Simulation summary

| Compound | System | Functional | Si-H Wiberg bond order (bond to the leaving group) | Intrinsic atomic orbital charge on the central Si [e] | Intrinsic atomic orbital charge on the leaving H [e] |
|---|---|---|---|---|---|
| intermediate in the aqueous oxidation of the Si-H bond of Si(OSiH3)(SiH3)2-H (a cluster model of silicon's native oxide) by peracetic acid with HF | 3 further explicit waters, etchant at 1 mol/L, its parts already together, multistep oxidation; at this point: adduct | ωB97M-V/SMD//B3LYP-D4 | 0.74 | 0.73 | -0.26 |